At the PET-OMat-S (machine-learned potential) level, a neutral N vacancy (next to 1 In, 3 Sc and 2 Y) in Y2Sc2InN5 in C2/m (30-atom cell, from the pure elements) shows a defect formation enthalpy ΔHf of 2.8 eV.
According to r²SCAN, a neutral Co-on-Ni antisite in Fe3Co2Ni in P4/mmm (24-atom cell, from the pure elements) (remark: doubtful: it includes the strain energy of another functional's geometry) has a defect formation enthalpy ΔHf of -0.5 eV.
According to PET-MAD-S 1.6 (machine-learned potential), a neutral Pd vacancy defect in LiPd in No. 187 (36-atom cell, Li-rich) has a defect formation enthalpy ΔHf of 0.9 eV.
According to GGA-PBEsol, a neutral Ag-on-Cu antisite (site 4 of 4) in AgCu7O4 in No. 12 (36-atom cell, from the pure elements) has a defect formation enthalpy ΔHf of 0.6 eV.
At the rev-vdW-DF2 level, a neutral native vanadium interstitial in MoVTe4 in No. 187 (24-atom cell, from the pure elements) shows a defect formation enthalpy ΔHf of 0.4 eV.
At the GGA-PBEsol level, a neutral native S interstitial in CdHgS2 in No. 156 (36-atom cell, from the pure elements) shows a defect formation enthalpy ΔHf of 1.2 eV.
At the GGA-PBEsol level, a neutral Ru vacancy defect (site 1 of 3) in Ru5CuAl6 in No. 65 (24-atom cell, from the pure elements) shows a defect formation enthalpy ΔHf of 1.7 eV.
According to r2SCAN+rVV10, a neutral Se-on-Ge antisite (site 3 of 4) in SnGe4SeTe4 in No. 8 (30-atom cell, from the pure elements) (remark: doubtful) has a defect formation enthalpy ΔHf of 1.0 eV.
At the GGA-PBEsol level, a neutral O vacancy (site 4 of 5) in In2GeSiO7 in Cm (33-atom cell, from the pure elements) shows a defect formation enthalpy ΔHf of 5.2 eV.
At the SevenNet-0 (machine-learned potential) level, a neutral Al vacancy in Ti4AlC2As in P-6m2 (32-atom cell, from the pure elements) shows a defect formation enthalpy ΔHf of 2.2 eV.
At the PET-OMat-S+D3(BJ) (machine-learned potential) level, a neutral In vacancy defect in InGaN2 in No. 156 (under -1% of biaxial strain in the (0001) plane (on the ordered crystal's own axes), 36-atom cell, from the pure elements) shows a defect formation enthalpy ΔHf of 6.2 eV.
According to GGA-PBEsol, a neutral Sn vacancy defect in Mg2SnGeO6 in No. 146 (40-atom cell, from the pure elements) has a defect formation enthalpy ΔHf of 10.7 eV.
At the GGA-PBEsol level, a neutral Ti vacancy in B2 TiOs in Pm-3m (32-atom cell, Os-rich) shows a defect formation enthalpy ΔHf of 3.6 eV.
According to PBE+D3, a neutral Te vacancy defect (6-fold site) in a sheet of SnSb2Te4 (28-atom cell, from the pure elements) (remark: doubtful: it includes the strain energy of another functional's geometry) has a defect formation enthalpy ΔHf of 2.0 eV.
At the MACE-MPA-0 (machine-learned potential) level, a neutral Ti vacancy defect (site 2 of 3) in TlTi5Se8 in No. 12 (28-atom cell, from the pure elements) shows a defect formation enthalpy ΔHf of 2.2 eV.
At the RPBE level, a neutral Ga-on-P antisite (site 3 of 3) in Ga2NP in No. 156 (36-atom cell, from the pure elements) (remark: doubtful: it includes the strain energy of another functional's geometry) shows a defect formation enthalpy ΔHf of 2.4 eV.
According to MACE-MPA-0 (machine-learned potential), a neutral Sn vacancy in SnGe2Si5 in R3m (32-atom cell, from the pure elements) has a defect formation enthalpy ΔHf of 1.7 eV.
According to r²SCAN, a neutral Cl vacancy in Rb2SbCl6 in Fm-3m (36-atom cell, from the pure elements) has a defect formation enthalpy ΔHf of 1.0 eV.
At the SevenNet-0 (machine-learned potential) level, neutral H in an interstitial position in bcc Ta (32-atom cell, from the pure elements) shows a defect formation enthalpy ΔHf of -0.4 eV.
According to PET-OMat-S (machine-learned potential), a neutral Ca vacancy defect in Ca6SnGeO2 in No. 225 (30-atom cell, from the pure elements) has a defect formation enthalpy ΔHf of 1.8 eV.
At the MACE-MPA-0 (machine-learned potential) level, a neutral Cu-on-In antisite in Cu2InGaO4 in No. 187 (48-atom cell, from the pure elements) shows a defect formation enthalpy ΔHf of 2.4 eV.
At the DFT-LDA level, a neutral Ni vacancy in ScNi2 in Fd-3m (24-atom cell, Ni-rich) (remark: doubtful: it includes the strain energy of another functional's geometry) shows a defect formation enthalpy ΔHf of 2.5 eV.
At the GGA-PBEsol level, a neutral Au-on-Li antisite in AuLiZn2 in Fm-3m (32-atom cell, from the pure elements) shows a defect formation enthalpy ΔHf of 0.6 eV.
According to optB88-vdW, a neutral Al-on-Ga antisite in GaAl2N3 in Cmc21 (48-atom cell, from the pure elements) (remark: doubtful: it includes the strain energy of another functional's geometry) has a defect formation enthalpy ΔHf of -2.2 eV.